Calculated properties

Y₃SbSe₂ (space group Immm, orthorhombic) by derived from Eliashberg theory (on r2SCAN's linear response, with PBEsol's spin-orbit correction) -> μ₀H_c(0 K) 6 mT
SbTeSe4 (space group P2/m) by derived from Eliashberg theory (on r2SCAN's linear response, with PBEsol's spin-orbit correction) -> μ₀H_c(0 K) 56 mT
ThScSn (space group P63/mmc) by derived from Eliashberg theory (on r2SCAN's linear response, with PBEsol's spin-orbit correction) -> μ₀H_c(0 K) 12 mT
KLiSn (space group I4/mmm, tetragonal) by derived from Eliashberg theory (on r2SCAN's linear response, with PBEsol's spin-orbit correction) -> μ₀H_c(0 K) 0 mT
LiY₂Sn₆ (space group Cmmm, orthorhombic) by derived from Eliashberg theory (on r2SCAN's linear response, with PBEsol's spin-orbit correction) -> μ₀H_c(0 K) 0 mT
WSi (space group P4/nmm, tetragonal) by derived from Eliashberg theory (on r2SCAN's linear response, with PBEsol's spin-orbit correction) -> μ₀H_c(0 K) 0 mT
Zr₅Sn₃N (space group P6₃/mcm, hexagonal) by derived from Eliashberg theory (on r2SCAN's linear response, with PBEsol's spin-orbit correction) -> μ₀H_c(0 K) 5 mT
ScHf₂N₃ (space group P3̄m1, trigonal) by derived from Eliashberg theory (on r2SCAN's linear response, with PBEsol's spin-orbit correction) -> μ₀H_c(0 K) 39 mT